Calculated properties

| Compound | Symmetry | Case | Functional | Remark | Result | experiment |
|---|---|---|---|---|---|---|
| Fe3Al2 | Fdd2 | - | GGA-PBEsol | without LO-TO splitting | highest Γ-point phonon frequency 396 cm^-1 | - |
| YSc₂Hf₃N₆ | C2/m, no. 12 | - | BEEF-vdW | doubtful: it includes the strain energy of another functional's geometry | heat of formation -1.80 eV per atom | - |
| Y₂PtTe | R3̄m, no. 166 | - | GGA-PBEsol | - | θD^el 221.5 K | - |
| EuRu₂Si₂ | I4/mmm, no. 139 | - | HSE06 | - | magnetic moment per atom 1.40 μ_B/atom | - |
| cubic CaZrF6 | Fm-3m | (001) surface, 8.5 Å film | LDA | - | ionization energy 9.78 eV | - |
| LaRuSi₂(010) | P2₁/m, no. 11 | 10.2 Å thin film | HSE06 | - | density of states N(E) averaged over approximately EF ± 0.2 eV 0.268 states/eV per atom | - |
| Ca₂MgPt₄Ge₃ | C222, no. 21 | neutral missing Pt atom (v_Pt) (site 2 of 3), 30-atom simulation cell | r²SCAN | - | average outward breathing displacement of the defect's nearest neighbours -0.170 Å; maximum change in position of a host atom 0.185 Å | - |
| antimony selenide | P2₁/c, no. 14 | nanosheet, number of layers: 1 | vdW-DF-C09 | - | theoretical lowest direct band-gap energy E_dir 1.384 eV | bulk Sb2Se3 (phase not stated): smallest direct gap = 1.17 eV (polycrystal, stoichiometric) |
| Hf₅NbN₆ | P6̄m2, no. 187 | C-for-N substitution (C_N) (site 3 of 3), sublattice concentration 1/24 | MACE-MPA-0 (machine-learned potential) | - | substitution energy E_sub 1.56 eV | - |
| ordered In₀.₃₇₅Ga₀.₆₂₅P₀.₆₂₅As₀.₃₇₅ | Pmm2, no. 25 | neutral missing As atom (v_As) (next to 2 Ga and 2 In), pure-element reservoirs, 32-atom supercell | MACE-MPA-0 (machine-learned potential) | - | E_form 1.88 eV | - |
| CaAuAs | - | (11-20) film, about 11 Å thick (on the ordered crystal's own axes), with Bi for the outermost As | HSE06 | - | theoretical band gap 0.00 eV | - |
| W₂NCl₈ | P1̄, no. 2 | Br-for-Cl substitution (Br_Cl) (site 4 of 4), sublattice concentration 1/24 | rVV10 | - | substitution energy E_sub 0.36 eV | - |
| Na2H2Ni3P2O10 | P-1 | S substituting for O (site 3 of 4), 1 in 20 | r2SCAN+rVV10 | - | total spin moment per cell 12 Bohr magnetons; highest spin magnetic moment among all atomic sites 1.694 Bohr magnetons | - |
| Hg2AlIn7Sb8Te2 | Pm | - | HSE06 | doubtful: it includes the strain energy of another functional's geometry | energy relative to the composition-weighted average of HgIn₄Sb₄Te and HgAl₄Sb₄Te in their R3m forms 4.264 meV/atom | - |
| TiSiC₂ | P6₃mc, no. 186 | - | r²SCAN | - | lattice parameter a 3.228 Å; unit cell dimension c 10.37 Å | - |
| Zr3SnO8 | P-43m | In substituting for Zr, 1 in 12 | LMBJ | - | total spin moment per cell 1 Bohr magnetons; highest spin magnetic moment among all atomic sites 0.065 Bohr magnetons | - |